DFT results

r²SCAN predicts that GaAlN2 (R3m) (+2% biaxial strain in the (0001) plane) has a strain energy of 12.66 meV/atom and an avg. in-plane stress (+ = tension) of 9.176 GPa.
GGA-PBEsol predicts that MgHg4Se4Te (I-4m2) (+1.2% biaxial strain in the (001) plane) has a strain energy of 1.012 meV/atom and an avg. in-plane stress (+ = tension) of 0.457 GPa.
r²SCAN gives delafossite silver gallium oxide (R-3m, rhombohedral) (ε_biax = -3% in the (0001) plane) a strain energy of 24.20 meV/atom and an avg. in-plane stress (+ = tension) of -11.16 GPa.
GGA-PBEsol predicts that MgCu2In2S5 (magnesium copper indium sulfide) (Cm, monoclinic) (+4.5% biaxial (010) strain at constant perpendicular cell length) has a strain energy of 38.78 meV/atom and an avg. in-plane stress (+ = tension) of 5.920 GPa.
GGA-PBEsol predicts that CClO2Pb (C2/m, monoclinic) (ε_biax = -2% in the (010) plane) has a strain energy of 3.992 meV/atom and an avg. in-plane stress (+ = tension) of -2.112 GPa.
GFN1-xTB (tight binding) predicts that C2GeSi (P-6m2, hexagonal) (under uniaxial strain of +1% in the [1-100] direction) (remark: doubtful: it relaxed to a cell whose proportions differ from the given one's by over 8%) has a strain energy of 1.723 meV/atom and a uniaxial stress (+ tensile, − compressive) of 3.033 GPa.
GFN1-xTB (tight binding) predicts that 3R-molybdenum diselenide (under uniaxial strain of +0.5% in the [1-100] direction) has a strain energy of 0.183 meV/atom and a uniaxial stress (+ tensile, − compressive) of 0.582 GPa.
revTPSS gives In3AlP3Sb (Pmm2) (+3% biaxial strain in the (100) plane, other dimensions held) a strain energy of 18.97 meV/atom and an avg. in-plane stress (+ = tension) of 3.807 GPa.
GGA-PBEsol gives Ag3AlGa2O6 (silver aluminum gallium oxide) (C2/m, monoclinic) (uniaxial strain ∥ [001]: +2%, transverse dimensions constant) a strain energy of 5.676 meV/atom and a uniaxial stress (+ tensile, − compressive) of 7.657 GPa.
bond-order (force field) predicts that wurtzite CdSe (P63mc) (-0.5% biaxial strain in the (11-20) plane) has a strain energy of 0.274 meV/atom and an avg. in-plane stress (+ = tension) of -0.387 GPa.
PET-OMat-S+D3(BJ) (machine-learned potential) predicts that zinc peroxide (ZnO2) (Pa-3, cubic) (+1% biaxial (110) strain at constant perpendicular cell length) has a strain energy of 1.975 meV/atom and an avg. in-plane stress (+ = tension) of 3.139 GPa.
rVV10 predicts that SnGeO2 (P4mm) (-3% biaxial strain in the (001) plane) has a strain energy of 18.32 meV/atom and an avg. in-plane stress (+ = tension) of -6.005 GPa.